Simulation summary

r2SCAN meta-GGA run on Ni15Zn4As (P4/mmm) finished: ωp,mid/ωp,max (principal values) = 1, integrated solar absorptance A_sol of an optically flat surface = 31 %, daylight transmittance at a film thickness of 200 nm = 0.00 %, plasmonic quality factor −ε1/ε2 at 555 nm = 0.70, R(555 nm) = 68 %, 555 nm reflectivity contrast between light polarizations = 1 points
r2SCAN+U run on Ti2O2Te (C2) finished: bulk modulus = 123 GPa